HISS gives ordered CuIn₀.₅Ga₀.₅Se₂ in I4̄ a calculated Eg^dir of 1.519 eV.
r2SCAN gives CdBe7S5Se3 in P3m1 (+1.5% biaxial strain in the (0001) plane) a calculated Eg^dir of 2.614 eV.
r2SCAN predicts that Ti2SnS5Se in P3m1 (on the lattice of Hf2SnS5Se) has a calculated Eg^dir of 0.263 eV.
LDA predicts that BaAu₂SiO₃Se in P1 has a calculated Eg^dir of 1.358 eV.
evGW0@PBEsol predicts that boron monoselenide (BSe) in R3̄m has a calculated Eg^dir of 4.276 eV.
Experiment gives unstrained GaAs0.5Sb0.5 (alloy, F-43m) a band gap of 0.81 eV. HSE06 predicts that Ga2AsSb in Pmm2 (on the lattice of Al2AsSb) has a calculated Eg^dir of 0.439 eV.
As measured, unstrained MgBi2O6 (P42/mnm) has an optical gap of 1.8 eV (diffuse reflectance). r2SCAN+SOC predicts that trirutile-type MgBi₂O₆ (ε_biax = +1% in the (001) plane, all other strains zero) (remark: doubtful: the gap is so narrow that the bands may be crossed or inverted) has a calculated Eg^dir of 0.059 eV.
HSE06 predicts that intermetallic Rb₂KAu₃Bi₂ in R3̄m (under 2 GPa pressure) has a calculated Eg^dir of 1.601 eV.